{"compound": "Ca2NiIO6", "space_group": "P21/c", "method": "r²SCAN+U", "sizes of spin moments (with spin-orbit coupling, Ni) [μB]": 1.60, "net spin moment (with spin-orbit coupling) [μB per formula unit]": 1.11}
{"compound": "thallium manganese tin fluoride (Tl3Mn2SnF9)", "space_group": "P-3m1", "method": "r²SCAN+U", "sizes of spin moments (with spin-orbit coupling, Mn) [μB]": 4.22}
{"compound": "magnesium indium neptunium bromide (MgInNpBr6)", "space_group": "P-31c", "method": "r²SCAN+U", "sizes of spin moments (with spin-orbit coupling, Np) [μB]": 3.65, "net spin moment (with spin-orbit coupling) [μB per formula unit]": 3.88}
{"compound": "Cm2TeS2", "space_group": "P-3m1", "method": "r²SCAN+rVV10", "sizes of spin moments (with spin-orbit coupling, Cm) [μB]": 6.50}